Simulation summary

atomic O adsorbed on TiN(111), with a full layer of O in the places of the next N, adsorbate loading of 1.08 per nm²
functional: vdW-DF2
remark: an idealized termination; a bond of the surface opens
shortest O-Ti bond length between adsorbate and surface: 1.64 Å

NO on unpassivated C54-TiSi2(001), molecular adsorbate, areal density 0.64 nm⁻²
functional: RPBE
remark: the thin slab distorts; the surface is metastable, as it has a lower form; at best metastable, as a reacted form is lower in r2SCAN+rVV10
shortest O-Ti bond length between adsorbate and surface: 1.95 Å